With RS-DDH, we obtain for tetragonal AgPbSeF (No. 129) a computed band-gap energy of 1.92 eV. With EV93, we obtain for Ba2Cu2CoO2S2 (I4/mmm) (at 9 GPa) a computed band-gap energy of 0.00 eV. With HSE06, we obtain for TiSnO4 (Cmmm) a computed band-gap energy of 3.47 eV. With vdW-DF-cx, we obtain for orthorhombic AlTiZnGa (No. 47) a computed band-gap energy of 0.00 eV.